We ran r2SCAN+rVV10 on tetragonal GeO2(110) on pyrite-type RuSe2(100) and found that its work per unit area to separate the interface into two free surfaces is 1.28 J m⁻², its minimum distance across the interface d_min is 2.36 Å and its interface dipole is 1.68 eV.
We ran r2SCAN+rVV10 on P63/mmc MnAs(10-10) on Fm-3m Cu(111), fit 2 and found that its work per unit area to separate the interface into two free surfaces is 2.05 J m⁻², its minimum distance across the interface d_min is 2.32 Å and its work function of MnAs minus that of Cu is 0.0348 eV.
We ran r2SCAN+rVV10 on monoclinic Nb2Se(001) on α-W(110) and found that its work per unit area to separate the interface into two free surfaces is 2.66 J m⁻², its minimum distance across the interface d_min is 2.56 Å and its work function of Nb2Se minus that of W is -1.37 eV.
We ran r2SCAN+rVV10 on rhombohedral GaF3(01-12) on tetragonal Sr3SiO5(110) and found that its work per unit area to separate the interface into two free surfaces is 1.69 J m⁻², its minimum distance across the interface d_min is 1.79 Å and its interface dipole is 3.69 eV.
We ran r2SCAN+rVV10 on P6/mmm LaCu2(10-11) on P-31m CaSb2O6(10-12) (remark: this method failed a lab check: work of separation) and found that its work per unit area to separate the interface into two free surfaces is 3.27 J m⁻².
We ran r2SCAN+rVV10 on InSe(0001) (P63/mmc) on cubic TlBr(110) and found that its work per unit area to separate the interface into two free surfaces is 0.259 J m⁻², its minimum distance across the interface d_min is 3.49 Å and its interface dipole is -0.107 eV.
When hexagonal ZnO(10-10) on monoclinic ZnSiO3(110) is calculated with r2SCAN+rVV10, the work per unit area to separate the interface into two free surfaces is 1.12 J m⁻², the minimum distance across the interface d_min is 1.95 Å and the interface dipole is -0.936 eV.
When cubic BeS(110) on marcasite-type OsSb2(010), fit 2 is calculated with r2SCAN+rVV10, the work per unit area to separate the interface into two free surfaces is 0.184 J m⁻², the minimum distance across the interface d_min is 2.50 Å and the interface dipole is -0.415 eV.
When 1:2 ordered perovskite Ba3MgNb2O9(0001) on hexagonal WSe2(0001) is calculated with r2SCAN+rVV10, the work per unit area to separate the interface into two free surfaces is 0.458 J m⁻², the minimum distance across the interface d_min is 3.03 Å and the interface dipole is -0.310 eV.
When orthorhombic Sb2S3(100) on orthorhombic Sb2Se3(100) is calculated with r2SCAN+rVV10, the work per unit area to separate the interface into two free surfaces is 0.428 J m⁻², the minimum distance across the interface d_min is 3.49 Å and the interface dipole is 0.117 eV.
When Fm-3m NaCl(100) on P-4m2 AlGaAs2(001) [zincblende (100)] is calculated with r2SCAN+rVV10, the work per unit area to separate the interface into two free surfaces is 0.407 J m⁻², the minimum distance across the interface d_min is 2.93 Å and the interface dipole is -1.11 eV.
We ran r2SCAN+rVV10 on Cu(111)/HfO2(001) (tetragonal zirconia type) (remark: this method failed a lab check: a work of adhesion's change between two substrates) and found that its reversible work per unit area to separate the interface into two free surfaces is 0.850 J m⁻², its min(W_sep, 2γ_metal) is 0.854 J m⁻² and its Young–Dupré contact angle is 123 deg.
When tetragonal YSi2(001) on orthorhombic ZrGeTe4(010) is calculated with r2SCAN+rVV10 (remark: this method failed a lab check: work of separation), the work per unit area to separate the interface into two free surfaces is 0.323 J m⁻².
We ran r2SCAN+rVV10 on Pnma Ni2Si(001) on R-3c Ba3W2O9(01-12) (remark: this method failed a lab check: work of separation) and found that its work per unit area to separate the interface into two free surfaces is 0.868 J m⁻².
When hexagonal MnBi(10-11) on Td-TaIrTe4(001) is calculated with r2SCAN+rVV10, the work per unit area to separate the interface into two free surfaces is 0.698 J m⁻², the minimum distance across the interface d_min is 2.67 Å and the work function of MnBi minus that of TaIrTe4 is -0.958 eV.
We ran r2SCAN+rVV10 on α-Al(110) on cubic Ba3SnO(110) and found that its work per unit area to separate the interface into two free surfaces is 1.13 J m⁻², its minimum distance across the interface d_min is 2.64 Å and its work function of Al minus that of Ba3SnO is 2.54 eV.
We ran r2SCAN+rVV10 on hexagonal MnAs(10-10) on tetragonal CuInS2(110) (remark: this method failed a lab check: work of separation) and found that its work per unit area to separate the interface into two free surfaces is 0.956 J m⁻².
When antifluorite Li2O(111) on orthorhombic LaGaO3(110) is calculated with r2SCAN+rVV10, the work per unit area to separate the interface into two free surfaces is 0.839 J m⁻², the minimum distance across the interface d_min is 1.91 Å and the interface dipole is -0.544 eV.
When Fm-3m NdS(100) on C2/c Li3TaO4(010) is calculated with r2SCAN+rVV10 (remark: this method failed a lab check: work of separation), the work per unit area to separate the interface into two free surfaces is 0.700 J m⁻².
When cubic HoTl(111) on cubic LaRh2(111) is calculated with r2SCAN+rVV10, the work per unit area to separate the interface into two free surfaces is 3.51 J m⁻², the minimum distance across the interface d_min is 2.67 Å and the work function of HoTl minus that of LaRh2 is -0.0157 eV.
When α-Al(111) on bcc Cs(111), fit 4 is calculated with r2SCAN+rVV10, the work per unit area to separate the interface into two free surfaces is 0.718 J m⁻², the minimum distance across the interface d_min is 3.37 Å and the work function of Al minus that of Cs is 2.17 eV.
When I-42m Cu2CdSnTe4(101) on R-3m Bi2Te2Se(0001) is calculated with r2SCAN+rVV10, the work per unit area to separate the interface into two free surfaces is 0.270 J m⁻², the minimum distance across the interface d_min is 3.55 Å and the interface dipole is 0.157 eV.
When monoclinic HfTe3(001) on tetragonal LaCuOS(102) is calculated with r2SCAN+rVV10 (remark: this method failed a lab check: work of separation), the work per unit area to separate the interface into two free surfaces is 0.590 J m⁻².
We ran r2SCAN+rVV10 on cubic Laves phase YNi2(111) on α-Al(111), fit 2 and found that its work per unit area to separate the interface into two free surfaces is 2.90 J m⁻², its minimum distance across the interface d_min is 2.49 Å and its work function of YNi2 minus that of Al is -0.348 eV.